dissociation of adsorbed C2H4 into CH2CH* and H* on Si-terminated Mo3Si(110) / rev-vdW-DF2 (remark: this method missed its lab check) / ETS − EIS, with the adsorbed reactant as initial state: 0.66 eV / transition-state level on the energy profile, with the gas-phase reactant as zero: -0.15 eV
the reaction Ni(dmap)* → Ni(CH3N(CH3)CH2C(CH3)O)* + H* on Al/Ni-terminated NiAl(110), dmap: 1-dimethylamino-2-propoxide / optB88-vdW//rev-vdW-DF2 (remark: the same calculation in rev-vdW-DF2 missed its lab check; the barrier may be too low, as DFT didn't follow the whole path) / ETS − EIS, with the adsorbed reactant as initial state: 1.15 eV
AlH(CH3)(a) → AlH(a) + CH3(a), CoAl(110), Al/Co termination / RPBE//rev-vdW-DF2 / ETS − EIS, with the adsorbed reactant as initial state: 1.82 eV
cyclo[C(CCH)CCHCHCHCH]* fragmentation to cyclo[CCCHCHCHCH]* + CHC* on the (10-15) surface of ruthenium / r2SCAN+rVV10//rev-vdW-DF2 (remark: the same calculation in rev-vdW-DF2 missed its lab check) / ETS − EIS, with the adsorbed reactant as initial state: 1.34 eV
the reaction cyclo[CH2CH2CH2CH2CH2CH2CHCH]* → cyclo[CH2CH2CH2CHCH2CH2CHCH]* + H* on Rh(111) / RPBE//rev-vdW-DF2 / ETS − EIS, with the adsorbed reactant as initial state: 1.46 eV / transition-state level on the energy profile, with the gas-phase reactant as zero: 1.19 eV
the reaction SiH3OC(CH3)(CHC(CH3)(O))* → SiH2OC(CH3)(CHC(CH3)(O))* + H* on Si-terminated PtSi(011) (axes b < a < c) / r2SCAN+rVV10//rev-vdW-DF2 (remark: the same calculation in rev-vdW-DF2 missed its lab check; a lower, chelated state may have been missed) / ETS − EIS, with the adsorbed reactant as initial state: 0.31 eV
CH3OH* → CH3* + OH* on the Si-terminated (10-11) surface of hexagonal MoSi2 / RPBE//rev-vdW-DF2 (remark: a structure isn't fully relaxed) / ETS − EIS, with the adsorbed reactant as initial state: 0.96 eV / transition-state level on the energy profile, with the gas-phase reactant as zero: 0.91 eV
CH2C* → CHC* + H* on Mo(321) / rev-vdW-DF2 (remark: this method missed its lab check) / ETS − EIS, with the adsorbed reactant as initial state: 0.44 eV
IrF3* → IrF2* + F* on Ir(111) / rev-vdW-DF2 (remark: this method missed its lab check) / ETS − EIS, with the adsorbed reactant as initial state: 0.56 eV
reaction SiH2OC(CH3)(CHC(CH3)(O))* → SiHOC(CH3)(CHC(CH3)(O))* + H* on Ni/Si-terminated NiSi(010) (axes b < a < c) / RPBE//rev-vdW-DF2 / ETS − EIS, with the adsorbed reactant as initial state: 0.14 eV
decomposition of chemisorbed or physisorbed PH3 to surface-bound PH2 and H on Al/Rh-terminated RhAl(110) / r2SCAN+rVV10//rev-vdW-DF2 (remark: the same calculation in rev-vdW-DF2 missed its lab check; the saddle is mainly another motion than the bond's breaking) / ETS − EIS, with the adsorbed reactant as initial state: 0.12 eV / transition-state level on the energy profile, with the gas-phase reactant as zero: -1.70 eV
the reaction BCl3* → BCl2* + Cl* on Ni(111) / r2SCAN+rVV10//rev-vdW-DF2 (remark: the same calculation in rev-vdW-DF2 missed its lab check) / ETS − EIS, with the adsorbed reactant as initial state: 0.05 eV / transition-state level on the energy profile, with the gas-phase reactant as zero: -1.49 eV
Si(CH3)3(a) → Si(CH3)2(a) + CH3(a) on the copper (111) surface / RPBE//rev-vdW-DF2 (remark: only an estimate, as no saddle converged) / ETS − EIS, with the adsorbed reactant as initial state: 1.24 eV
CHNH2* → NH2* + CH* step on the Si-terminated IrSi(011) surface, indexed with b < a < c / r2SCAN+rVV10//rev-vdW-DF2 (remark: the same calculation in rev-vdW-DF2 missed its lab check) / ETS − EIS, with the adsorbed reactant as initial state: 0.66 eV
the reaction SiBrI* → SiI* + Br* on Si-terminated TaSi2(10-12) / optB88-vdW//rev-vdW-DF2 (remark: the same calculation in rev-vdW-DF2 missed its lab check) / ETS − EIS, with the adsorbed reactant as initial state: 0.17 eV
reaction Al(C2H5)2(Cp)* → Al(C2H5)2* + (Cp)* on Al/Sc-terminated Al3Sc(111) / RPBE//rev-vdW-DF2 (remark: the reactant is unbound in this method, so this means little; the top lies below the separated reactants or products) / ETS − EIS, with the adsorbed reactant as initial state: -0.13 eV
PF2O* → PF2* + O* on Pt(111) / RPBE//rev-vdW-DF2 / ETS − EIS, with the adsorbed reactant as initial state: 2.23 eV
PH3(a) → PH2(a) + H(a) on the (110) face of CsCl-prototype RuSi terminated by both Ru and Si / RPBE//rev-vdW-DF2 (remark: the saddle is mainly another motion than the bond's breaking) / ETS − EIS, with the adsorbed reactant as initial state: 0.36 eV / transition-state level on the energy profile, with the gas-phase reactant as zero: -0.56 eV
Nb(CH3O)5* dissociation to Nb(CH3O)4* + CH3O* on NbSi2(10-12)-Si / r2SCAN+rVV10//rev-vdW-DF2 (remark: the same calculation in rev-vdW-DF2 missed its lab check; the saddle has no imaginary mode on a rigid slab) / ETS − EIS, with the adsorbed reactant as initial state: 0.12 eV / transition-state level on the energy profile, with the gas-phase reactant as zero: -2.75 eV
the reaction (Cp)* → CHCHCHCHCH* on Al-terminated θ-CuAl2(001) / r2SCAN+rVV10//rev-vdW-DF2 (remark: the same calculation in rev-vdW-DF2 missed its lab check) / ETS − EIS, with the adsorbed reactant as initial state: 1.49 eV
the reaction AlClI* → AlI* + Cl* on Al-terminated γ-TiAl(110) / r2SCAN+rVV10//rev-vdW-DF2 (remark: the same calculation in rev-vdW-DF2 missed its lab check; the slab's lower magnetic state isn't used) / ETS − EIS, with the adsorbed reactant as initial state: 0.39 eV
the reaction CH2CH* → CH2* + CH* on Ni-terminated δ-Ni2Si(100) (axes b < a < c) / RPBE//rev-vdW-DF2 / ETS − EIS, with the adsorbed reactant as initial state: 1.42 eV
IrAl(110), Al/Ir-terminated: cyclo[CH2CH2CH2CH2CH2CH2CHCH]* → cyclo[CH2CH2CH2CHCH2CH2CHCH]* + H* / r2SCAN+rVV10//rev-vdW-DF2 (remark: the same calculation in rev-vdW-DF2 missed its lab check) / ETS − EIS, with the adsorbed reactant as initial state: 1.18 eV / transition-state level on the energy profile, with the gas-phase reactant as zero: -0.67 eV
the reaction Me-amd* → CH3CNCH3* + CH3N* on Al-terminated RuAl(100), Me-amd: N,N'-dimethylacetamidinate / RPBE//rev-vdW-DF2 / ETS − EIS, with the adsorbed reactant as initial state: 1.40 eV